First-principles data

Calculations on the reaction N2H4* → 2 NH2* on Ir(211) precovered with 1.6 (MeCp) per nm² (supercell area of 1.82 nm²) with harmonic transition-state theory on rev-vdW-DF2 (remark: this method missed its lab check on clean surfaces' barriers) yield a log10 of the rate constant of the forward reaction in s⁻¹ at 200 °C of 11.9, a log10 of the rate constant of the forward reaction in s⁻¹ at 300 °C of 12.2, a log10 of the rate constant of the forward reaction in s⁻¹ at 400 °C of 12.4 and a log10 of the reverse reaction rate per site in s⁻¹ at unit coverages and 300 °C of -10.2. Calculations on CH3CH(CH3)OH* → CH3C(CH3)OH* + H* on Ru(0001) precovered with 9.8 CO/nm² (supercell area of 1.02 nm²) with harmonic transition-state theory on optB88-vdW//rev-vdW-DF2 (remark: the same calculation in rev-vdW-DF2 missed its lab check on clean surfaces' barriers; the barrier may be too high, as the path starts above the reactants' lowest state; the barrier may be too low, as DFT didn't follow the whole path; may be too fast, as any rise to the separated fragments isn't counted) yield a log10 of the rate constant of the forward reaction in s⁻¹ at 200 °C of 1.7, a log10 of the rate constant of the forward reaction in s⁻¹ at 300 °C of 3.6 and a log10 of the rate constant of the forward reaction in s⁻¹ at 400 °C of 5.0. With harmonic transition-state theory on RPBE//rev-vdW-DF2, we obtain for the loss of one O atom from adsorbed CHCCHCHO to the Rh(100) surface, leaving CHCHCCH* and O* a log10 of the rate constant of the forward reaction in s⁻¹ at 200 °C of 2.1, a log10 of the rate constant of the forward reaction in s⁻¹ at 300 °C of 4.0, a log10 of the rate constant of the forward reaction in s⁻¹ at 400 °C of 5.4 and a log10 of the reverse reaction rate per site in s⁻¹ at unit coverages and 300 °C of 2.4. Calculations on MoOCl4* → MoOCl3* + Cl* on Mo(321) precovered with 5.4 Si/nm² (supercell area of 1.11 nm²) with harmonic transition-state theory on optB88-vdW//rev-vdW-DF2 (remark: the same calculation in rev-vdW-DF2 missed its lab check on clean surfaces' barriers; it may split as it lands; may be too fast, as any rise to the separated fragments isn't counted; further bonds break past the saddle) yield a log10 of the rate constant of the forward reaction in s⁻¹ at 200 °C of 11.1, a log10 of the rate constant of the forward reaction in s⁻¹ at 300 °C of 11.4 and a log10 of the rate constant of the forward reaction in s⁻¹ at 400 °C of 11.6.